reaction Rh(CH2CHCHCH2)(Cp)* + O* → Rh(CH2CHCHCH)(Cp)* + OH* on Rh(111) / harmonic transition-state theory on RPBE//rev-vdW-DF2 (remark: an adsorbate's ring lies on the surface, and has nearly left its metal) / log10 of the forward rate constant in s⁻¹ at 200 °C, per site at unit coverages: -4.7 / log10 of the forward rate constant in s⁻¹ at 300 °C, per site at unit coverages: -1.7 / log10 of the forward rate constant in s⁻¹ at 400 °C, per site at unit coverages: 0.5
planar-constrained hexagonal h-ZnO with 8.33% of the cations replaced by Na and 8.33% by Y, stress-free, one quasi-random Zn40Na4Y4O48 cell / r²SCAN+rVV10 / O effective coordination number: 4.2 / average bond length of O: 2.047 Å
α-cristobalite SiO2(101) with 4.9 single silanols per nm², C atom (in C8H17FeN2; bonded to H, N and 2 C; one of 2 alike) of the adsorbed product of the step O-H* + Fe(iPr-amd)2 → O-Fe(iPr-amd)* + HiPr-amd (iPr-amd = N,N'-diisopropylacetamidinato), coverage 0.61 per nm² / HSE06 ΔSCF on r²SCAN+rVV10 geometries (remark: not checked against measurements; the product may have lower forms; less sure, as electrons probably drifted into a level that the hole pulls down) / ΔBE(C 1s) vs. gas-phase CH$_4$ (reference C bonded to 4 H): 0.11 eV
AlH$_3$(N(CH$_3$)$_3$) adsorbed on Mo(110) precovered with 5.3 I per nm², 1.12 nm² cell / rev-vdW-DF2 (remark: it may split as it lands) / q$_{Bader}$(ads): 0.08 e / adsorption-induced work function change: -0.83 eV / highest unscaled harmonic adsorbate frequency ω$_{max}$: 3040 cm-1
GaAs(001)-c(4×4)α, otherwise clean, reaction Cl* + H* → HCl(g) (recombinative desorption) at the two atoms of one dimer (Ga-Cl and As-H), the dimer is the middle one of its block, 1.28 nm² cell / rev-vdW-DF2//r²SCAN+rVV10 (remark: r2SCAN+rVV10 missed its lab check on barriers) / ΔE‡: 0.96 eV / energy barrier of the reverse surface reaction, from adsorbed products: 0.29 eV / energetic span δE, max(E$_j$ − E$_i$) with state j after state i, desorption included: 0.96 eV
the reaction Ta(CH3O)4(NH3)* → Ta(CH3O)4(NH2)* + H* on N-terminated ε-TaN(10-11) / r²SCAN+rVV10//rev-vdW-DF2 (remark: this method puts whole depositions too far uphill; a bond is so stretched that an adsorbate may be little more than its pieces) / reaction energy for separately adsorbed reactants and products: -0.94 eV
CH$_3$OH(ads) → CH$_3$(ads) + OH(ads) on Ru(10-15) at an acac precoverage of 1.8 nm⁻², 1.69 nm² cell, acac: acetylacetonate / rev-vdW-DF2 (remark: this method missed its lab check on clean surfaces' barriers; the barrier may be too high, as the path starts above the reactants' lowest state) / activation energy (E$_a$) relative to the adsorbed reactant state: 1.95 eV / E$_a$ of the reverse step, with the products adsorbed apart as the reference: 2.97 eV / transition-state energy referenced to the vapor-phase reactant: 0.47 eV
GeH$_4$ + CH$_3$CH(CH$_3$)OH → GeH$_3$OCH(CH$_3$)$_2$ + H$_2$ (gas-phase protonolysis) / PW6B95-D3(BJ)//ωB97X-D3(BJ) (remark: the same calculation in ωB97M-V missed its lab check on activation energies) / enthalpy of the singlet transition state relative to the separated reactants at 298 K: 174.9 kJ mol⁻¹
near-interfacial P_Si defect with H incorporated in HfO$_2$-on-Si(001), 3.1 Å into the Si from interface 1, the upper (001) face of Si against HfO2 / HSE06 (remark: one site in one model; its depth differs with its charge; not checked against measurements) / passivation energy E$_{pass}$ vs. molecular H$_2$ (E$_F$ = E$_v$ + E$_g$/2 of Si, exothermic if negative): -0.48 eV
BN (boron nitride) in F-43m, H in an interstitial position neighboring substitutional Si on the B site, charge +1, spin 1/2, about C3v symmetry, nucleus: N with 4 B at 1.53 to 1.57 Å, 3.13 Å from the atom with the most spin, mean of 3 alike / HSE06 (remark: this charge is never the stable one) / ¹⁴N principal hyperfine coupling constant (smallest in magnitude): 5.27 MHz / intermediate-magnitude principal value of the ¹⁴N hyperfine tensor: 5.28 MHz / ¹⁴N hyperfine A-tensor eigenvalue with the largest absolute value: 7.10 MHz / core-polarization contribution to the ¹⁴N isotropic hyperfine coupling constant: -0.39 MHz
hexagonal La$_2$O$_3$(0001) hydroxylated to 10.0 OH groups per nm², band of the bend of OH bonded to three La (the 2nd highest in wavenumber of 3 such; one mode per cell) at the reacting site before the step O-HfCl3* + H2O → O-HfCl2(OH)* + HCl (earlier: HfCl4 binds at O-H and loses Cl as HCl), 1.2 nm² cell / rev-vdW-DF2 (remark: not checked against measurements; one of several forms of this termination; less sure, as it couples to atoms that were held) / IR intensity per cell with the field normal to the surface: 23 km/mol
α-aluminum oxide in R-3c, substitutional Zr on the Al site neighboring substitutional Si on the Al site, charge +1, spin 1/2, about C1 symmetry, nucleus: Zr with 6 O at 1.99 to 2.19 Å, part of the defect and with the most spin / DD-PBE0 on HSE06 geometries (remark: hardly checked against measurements for such a metal; this charge is never the stable one; much of the isotropic part may be the PAW potential's error; the isotropic part is numerically unsure by about 3 MHz; the orbital term is left out, and may be large; the isotropic part lacks core polarization) / isotropic ⁹¹Zr HFCC: 164 MHz
bare monoclinic HfO2(-111), surface Hf atom (bonded to 6 O, and to F of the adsorbate; 1.1 Å below the adsorbate-free surface's top heavy atom; one of 3 alike) beside reacted TaF5 (split into F4Ta (on Hf and O) and F (on Hf)), coverage 0.76 per nm² / r²SCAN ΔSCF on r²SCAN+rVV10 geometries (remark: its lab check passed, but had no case like this; other products may be lower; less sure for a transition metal in a compound) / Hf 4f7/2 relative binding energy (substrate line set to zero): 0.07 eV / initial-state contribution to the substrate-referenced hafnium 4f7/2 binding-energy shift: -0.10 eV / screening component of the substrate-referenced hafnium 4f7/2 binding-energy shift: 0.17 eV
gas-phase dissociation La(vinyl)3⁺ (rearranged) → La(vinyl)2 + C2H3⁺ / ωB97M-V//ωB97X-D3(BJ) (remark: not checked against measurements) / energy of dissociation at 0 K: 7.21 eV
amorphous SiO$_2$ with one OH group per six Si atoms (Si$_{36}$O$_{75}$H$_6$ model), reaction Si-OH + H2S → Si-SH + H2O of one molecule with one Si-OH bond, at one 1.62 Å bond picked as typical, with the attacked Si bonded to 4 O, and the leaving O to 1 H and 1 Si at an angle of 114° to the bond / rev-vdW-DF2 on r²SCAN+rVV10 geometries (remark: not checked against measurements; the glass is a bond-switching model) / ΔE(free molecule + empty glass → pre-reaction complex): -0.47 eV
Ti on Si's site near the interface of pseudomorphic Si0.75Ge0.25 on Si(001), 2.0 Å into the Si from interface 1, at a site bonded to 4 Si, Fermi level at the VBM of Si0.75Ge0.25, against hcp Ti and Si / HISS (remark: one site in one model; a hybrid's energy for a metal is a doubtful reference; not checked against measurements) / formation energy, charge state 0: 2.02 eV / formation energy, charge state -1: 2.70 eV
bare Ir(111), ordered monolayer of the phosphonic acid C6H7O3P (R-PO(OH)2 → RPO3* + H2, R = phenyl), 5.24 molecules per nm², 2 per cell / BEEF-vdW on rev-vdW-DF2 geometries (remark: not checked against measurements; a thicker slab probably binds a little more strongly) / average reaction energy per adsorbate (uncoated surface and gas as reference, negative = favourable): -0.49 eV
GaN(10-10) surface with every topmost Ga capped by one NH$_2$ and every topmost N by one H, C atom (in C2H6Ga; bonded to 3 H and Ga; one of 2 alike) of the adsorbed product of the step N-H* + GaMe3 → N-GaMe2* + CH4, coverage 1.01 per nm² / PBEsol ΔSCF on r²SCAN+rVV10 geometries (remark: not checked against measurements; the product may have lower forms) / C 1s core-level shift relative to C bonded to 3 H and Ga in gas-phase GaMe3: -1.67 eV
Ge(001) with an overlayer of GeO$_2$, O vacancy (charge 0; 0.9 Å into the Ge from the interface; nearest its centre are Ge at 1.4 Å, Ge at 1.6 Å and O at 2.2 Å) in a stack / PBEsol on HSE06 geometries (remark: atoms' shifts narrowly missed their lab check; one small model of the interface) / mean defect-induced chemical shift of the germanium 2p binding energy (initial state, 2 atoms at 3.5 Å from the defect centre): 0.00 eV / initial-state shift in the 1s binding energy of one oxygen atom caused by the defect centered 3.5 Å away: 0.07 eV / initial-state shift in the 1s binding energy of one oxygen atom caused by the defect centered 3.7 Å away: 0.10 eV / initial-state shift in the 1s binding energy of one oxygen atom caused by the defect centered 3.8 Å away: 0.06 eV / initial-state shift in the 2p binding energy of one germanium atom caused by the defect centered 3.9 Å away: -0.04 eV / initial-state shift in the 2p binding energy of one germanium atom caused by the defect centered 4.0 Å away: -0.06 eV
ordered Hf$_{0.5}$Zr$_{0.5}$O$_2$ in P-1, Ti in an interstitial position, an ordered alloy / HSE06 / r$_{min}$(Ti–O), charge state q = -1: 2.04 Å
amorphous In-Ga-Zn oxide (In:Ga:Zn = 1:2:1), Zn atom (bonded to 3 O; to 4 O without the defect; 1.72 Å from the defect) at an O vacancy (charge 0; the missing O was bonded to 1 In, 1 Ga and 1 Zn; nearest metals Ga at 1.7 Å, Zn at 1.7 Å, In at 2.9 Å, Ga at 3.1 Å and Ga at 3.2 Å) / LAK on r²SCAN geometries (remark: such values missed their lab check; a learned potential made the glass; includes a lasting rearrangement of the glass) / QCC C_Q for Zn-67: 11.4 MHz
aqueous oxidation of the Si-H bond of Si-H on the dimer of a nine-atom cage cut from Si(100) and capped with H (a cluster model of silicon) by peracetic acid with HF, 3 further explicit waters, etchant at 1 mol/L, its parts already together, one-step oxidation / PBE0-D3(BJ)/SMD//B3LYP-D4 (remark: this method missed its lab check; another saddle is lower in this method) / Gibbs free energy barrier at 25 °C (largest rise from the reactants or any preceding minimum): 112.2 kJ mol⁻¹ / log10 of the pseudo-first-order Eyring rate constant per bond in s⁻¹ at 25 °C and 1 mol/L preassociated etchant: -6.9
a-InZnO (In:Zn = 1:5), Zn atom (bonded to 4 O; to 5 O without the defect; 3.47 Å from the defect) at an O vacancy holding two H (charge 0; as two H on metals; the missing O was bonded to 4 Zn; nearest metals Zn at 1.9 Å, Zn at 1.9 Å, Zn at 2.3 Å, Zn at 2.4 Å and Zn at 3.1 Å) / LAK on r²SCAN geometries (remark: such values missed their lab check; a learned potential made the glass) / QCC C_Q for Zn-67: 33.9 MHz
reaction Al(C2H5)Cl2* → AlCl2* + C2H5* on Al/Cu-terminated η2-CuAl(001) (axes b < c < a) / rev-vdW-DF2 (remark: this method puts whole depositions too far uphill) / reaction energy for separately adsorbed reactants and products: 0.23 eV